{"formula": "tetragonal (P42/nmc) Hf0.5Zr0.5O2 doped with V on 12.5% of the cation sites and charge-compensating vacancies on 3.12% of the cation sites", "case": "unstressed, disorder represented by a single Zr14Hf13V4O64 quasirandom cell", "xc": "PBEsol", "remark": "not checked against measurements; the tetragonal cell is distorted, and is tetragonal only on average", "calculated bandgap (counting any defect levels) [eV]": 2.1}